First-principles data

r2SCAN-D4/SMD//B3LYP-D4 with no outer waters predicts that the aqueous equilibrium [MoO(OH)3(H2O)] + NH3 ⇌ [MoO(NH3)(OH)3(H2O)] (remark: not checked against measurements, and ωB97M-V/SMD's mean absolute error on binding constants is 8.1 log units) has a log10 of the equilibrium constant at 25 °C of 3.7.
LC-ωPBE-D3(BJ)/SMD//B3LYP-D4 with no outer waters predicts that the aqueous equilibrium [Ti(OH)4(H2O)2] + C3H6O3 ⇌ [Ti(C3H4O3)(OH)2(H2O)2] + 2 H2O (ligand, in any protonation state: L-lactate) (remark: not checked against measurements, and ωB97M-V/SMD's mean absolute error on binding constants is 8.1 log units) has a log10 of the equilibrium constant at 25 °C of 9.8.
PBE0-D3(BJ)/SMD//B3LYP-D4 with 12 explicit outer waters gives the reaction [CrO2(OH)2] + H2O2 ⇌ [CrO2(O2)(H2O)] + H2O in aqueous solution (ligand, in any protonation state: peroxide) (remark: not checked against measurements, and ωB97M-V/SMD's mean absolute error on binding constants is 1.8 log units; a species often fell apart among outer waters) a log10 of the equilibrium constant at 25 °C of 7.0.
ωB97M-V/SMD//B3LYP-D4 with 12 explicit outer waters gives the aqueous equilibrium [MoCl(OH)3(H2O)2] + Cl⁻ + H⁺ ⇌ [MoOCl2(H2O)3] + H2O (remark: not checked against measurements, and ωB97M-V/SMD's mean absolute error on binding constants is 1.8 log units) a log10 of the equilibrium constant at 25 °C of 4.1 and a standard Gibbs energy of reaction at 25 °C of -23.3 kJ/mol.